Computed values

Within RPBE on rescaled r²SCAN geometries, the Cl_{i} defect in hexagonal Ru (ruthenium metal) in P6_3/mmc (a further low-energy defect structure, 4 Ru adjacent to the Cl atom, which lies 1.50 Å from the closest ideal Ru site) (remark: not checked against measurements; the small cell strains the interstitial, raising its energy) is found to have an energy relative to the most stable r2SCAN site (Cl with 6 Ru neighbors) excluding zero-point energy of 0.07 eV.

Within r²SCAN+rVV10 on rescaled r²SCAN geometries, the O_{i} defect in tetragonal TiAl3 (titanium trialuminide) in I4/mmm (another low-lying interstitial site, oxygen adjacent to 1 titanium and 4 aluminum atoms, 1.83 Å from the nearest titanium position in the perfect crystal) (remark: not checked against measurements) is found to have a ZPE-uncorrected site energy measured from the r2SCAN-preferred oxygen site (coordination of 3 Al and 2 Ti) of 0.02 eV.

Interstitial Cl in PtAl2 in Fm-3m (another low site, Cl next to 2 Al and 2 Pt, host Al displaced off the lattice sites, 1.57 Å from the nearest ideal Al site) was studied in r²SCAN+rVV10 on rescaled r²SCAN geometries (remark: not checked against measurements; a lower, broken-up form of the interstitial isn't counted), where its energy above the r2SCAN ground-state configuration (Cl coordinated by 3 Pt and 4 Al, host Al displaced from its lattice position, ZPE not included) equals 0.20 eV.